Simulation summary

Task: estimate the r2SCAN+rVV10 result for the band of the bend of OH bonded to Si (mixed with the Si-O stretch of OH bonded to Si; motion of the slab's own bonds; 2 modes per cell) at the reacting site before the step O-H* + SiMe3(NC4H8) → O-SiMe2(NC4H8)* + CH4 on α-cristobalite SiO2(101) with 4.9 single silanols per nm² (1.6 nm² cell) (remark: not checked against measurements).
Answer: IR intensity per cell from the dynamic dipole normal to the surface 7.5 km/mol

Task: estimate the HSE06 result for Al-site Sc in sapphire (alumina) (charge +1, spin 1/2, about C1 symmetry, nucleus: Al with 6 O at 1.82 to 2.01 Å, 2.01 Å from the atom with the most spin) (remark: the isotropic part lacks core polarization).
Answer: a_iso(²⁷Al) -8.91 MHz and b(²⁷Al) = (A_∥ − A_iso)/2 0.71 MHz

Q: What does HISS + one-dimensional multiphonon theory with HSE06 coupling give for a Ni interstitial in monoclinic hafnium oxide [No. 14] (overall spin moment 0 μB when the defect charge is +2, 1 μB when it is +1) (remark: a lower electronic state was found; the host also self-traps holes; such values missed their lab check badly, and real capture can be far faster)?
A: The σ_p(T = 300 K) for direct multiphonon capture of a hole at a defect of charge +1 is 1.5e-23 cm².

Task: estimate the r2SCAN-D4//ωB97X-D3(BJ) result for an intermediate of the gas-phase ligand exchange Mo((CH3)3CN)2(N(CH3)2)2 + AlH(CH3)2 → MoH((CH3)3CN)2(N(CH3)2) + Al(N(CH3)2)(CH3)2 (singlet spin state, old bonds retained alongside the new) (remark: not checked against measurements).
Answer: H(298 K) − ΣH(free reactants, 298 K) -142.6 kJ/mol

Task: estimate the ωB97M-V/SMD//B3LYP-D4 result for the first intermediate in the aqueous cleavage of the Si-N bond of Si(OH)3-NHSiH3 (a cluster model of silicon nitride) by OH⁻ (2 further explicit waters, etchant at 1 mol/L, associative path; at this point: adduct).
Answer: Wiberg bond order (WBO) of the silicon–nitrogen bond to the leaving group 0.72, central Si atomic charge (IAO) 1.82 e and IAO-derived partial atomic charge on the N being displaced -1.19 e

Task: estimate the r²SCAN result for Hf at the (11-22)[1-100] symmetric tilt grain boundary of hcp Ru (one impurity atom per 0.95 nm²) (remark: not checked against measurements; the host has moments that may be an artifact).
Answer: ΔE_seg,FS from substitutional bulk Ru, minimum-energy site on either fracture surface, negative if bound -1.11 eV

Task: estimate the r²SCAN result for a single interstitial Sn atom in a-Ta3N5 (charge state +4, averaged over cells) (remark: not checked against measurements; a learned potential made the glass).
Answer: migration barrier over 10 Å from the lowest-energy site 5.31 eV

Q: What does PBEsol ΔSCF on r2SCAN+rVV10 geometries give for an F atom (in F5Ta; bonded to Ta; F-Ta 1.83 Å) of reacted TaF5 (turned into ClF5Ta (with Cl from the slab, on Si)) on Cl/Si(100)-(2×1) (1 ML, one Cl per dimer atom) (0.85 nm⁻² coverage) (remark: its lab check passed, but had no case like this; other products may be lower)?
A: The BE(F 1s) relative to E_vac of the surface prior to adsorption (single-line experimental calibration) is 691.79 eV.